Calculated properties

At the DFT (PBEsol) level, Ge diffusion in bulk Ir (remark: the same calculation in r2SCAN missed its lab check) shows an energy of the substitutional Ge above the most stable state of Ge there of 0.00 eV and an energy of the pair of substitutional Ge and a vacancy on Ir sites above the most stable state of Ge there of 1.55 eV.